Simulation summary

Within r2SCAN+rVV10, Cmcm YGe(010) on Fm-3m NaBr(110) is found to have a shortest distance across of 3.03 Å and an interface dipole of 0.622 eV.
Within r2SCAN+rVV10, hexagonal BaAg5(11-21) deposited on hexagonal AlN(11-20) is found to have a shortest distance across of 2.28 Å and an interface dipole of -0.530 eV.
Within HSE06 + SOC, the GaAs/ZnSeTe (Te content 25%) interface, coherently strained to (110)-oriented In0.3125Ga0.6875As is found to have a hole barrier from the first layer into the second of 0.647 eV, a computed first layer's gap of 0.852 eV and a computed second layer's gap of 1.90 eV.
the amorphous HfO2/GaN heterojunction was studied in r2SCAN with hybrid band edges (remark: a learned potential made the glass; this method failed a lab check: barrier for electrons), where its electron barrier equals 2.06 eV. In experiments on the interface of GaN with HfO2, the conduction band offset is 2.5 eV (HfO2's edge is the higher, plasma oxidation of Hf, XPS).
Within r2SCAN+rVV10, MAX-phase Zr2InN(0001) deposited on orthorhombic SrSnO3(001) is found to have a shortest distance across of 2.11 Å and an interface dipole of 1.04 eV.
Within r2SCAN+rVV10, Fm-3m NaBr(110) on I-4 ZnAl2Te4(100), fit 3 is found to have a work of separation of 0.124 J/m², a shortest distance across of 3.29 Å and an interface dipole of 0.127 eV.
tetragonal MgF2(100) grown on orthorhombic LaOS(201) was studied in r2SCAN+rVV10 with HSE06 band edges, where its valence offset (film less substrate) equals -6.05 eV and its conduction offset (film less substrate) equals 1.07 eV.
PbY2HfTa2O12 (#13) was studied in DFT (r2SCAN), where its net moment equals 0.00 μB/atom.
Within r2SCAN+rVV10, P-3m1 La2O3(01-11) on Pnma SnSe(100) is found to have a work of separation of 0.575 J/m², a shortest distance across of 2.15 Å and an interface dipole of -0.996 eV.
C2/c ZrMo2O8(11-1) on P4/ncc Sr3SiO5(110) was studied in r2SCAN+rVV10, where its work of separation equals 1.60 J/m², its shortest distance across equals 1.78 Å and its interface dipole equals 2.95 eV.
Within r2SCAN+rVV10, PbCd7Te8 (F-43m) is found to have a density of 5.78 g/cm³ and a cohesive energy of 2.46 eV/atom.
3C-Ag(110) deposited on D8m W5Si3(110) was studied in r2SCAN+rVV10, where its work of separation equals 2.67 J/m², its shortest distance across equals 2.68 Å and its contact potential equals -0.397 eV.
trigonal La2O3(01-11) grown on rhombohedral RbHoS2(11-20), lattice match 2 was studied in r2SCAN+rVV10 with HSE06 band edges (remark: 4f levels left out), where its valence offset (film less substrate) equals -1.29 eV and its conduction offset (film less substrate) equals 0.833 eV.
Within r2SCAN+rVV10, Ru(0001)/ZnO(10−10) is found to have a spacing of 2.04 Å.
The (110) surface of Li3Zn2Be8B3O16 (P-4) was studied in DFT (r2SCAN), where its surface energy equals 1.15 J/m2.
Fm-3m SrO(100) on Fd-3m Gd2Ti2O7(100) was studied in r2SCAN+rVV10, where its work of separation equals 0.832 J/m², its shortest distance across equals 1.91 Å and its interface dipole equals -1.87 eV.
NH4NaLi2Lu3Be2F17 (#159) was studied in DFT (r2SCAN), where its density equals 4.71 g/cm³, its energy above competing phases equals 66 meV/atom and its cohesive energy equals 5.02 eV/atom.
cubic BaNbO3(100) deposited on tetragonal Ti5Si4(001) was studied in r2SCAN+rVV10, where its work of separation equals 2.60 J/m², its shortest distance across equals 1.87 Å and its contact potential equals -0.963 eV.
Within r2SCAN with HSE06 band edges, Sc on top of GaP(100) (remark: this method failed a lab check: a barrier's change between two contacts on one III–V crystal; this method failed a lab check: a barrier's change between two nitrides or other such compounds on Si or Ge) is found to have an electron barrier of 0.745 eV and a hole barrier of 1.49 eV.
Within r2SCAN+rVV10 with HSE06 band edges, a tetragonal Nb4O5(101)/hexagonal PbI2(0001) [4H polytype] Schottky contact (remark: this method failed a lab check: a barrier's change between two metals on one substrate) is found to have an electron barrier of -0.276 eV and a hole barrier of 2.47 eV.
Within r2SCAN+rVV10 with HSE06 band edges, P21/c La2SiO5(010) on P212121 BaSiO3(001) is found to have a valence offset (film less substrate) of 0.356 eV and a conduction offset (film less substrate) of 0.138 eV.
Tl on InP(001) was studied in r2SCAN with HSE06 band edges (remark: this method failed a lab check: a barrier's change between two contacts on one III–V crystal; this method failed a lab check: a barrier's change between two nitrides or other such compounds on Si or Ge), where its electron barrier equals 0.637 eV and its hole barrier equals 0.699 eV.
Within r2SCAN+rVV10 with HSE06 band edges, cubic Cs2PtCl6(110) grown on tetragonal SrS2(112) is found to have a valence offset (film less substrate) of -2.48 eV and a conduction offset (film less substrate) of -1.70 eV.
Within HSE06 + SOC, the ZnCdSe (Zn content 43.75%)/Zn0.75Cd0.125Mg0.125Se interface, coherently strained to (001)-oriented InP is found to have an electron barrier from the first layer into the second of 0.398 eV, a hole barrier from the first layer into the second of 0.0129 eV, a computed first layer's gap of 1.68 eV and a computed second layer's gap of 2.10 eV.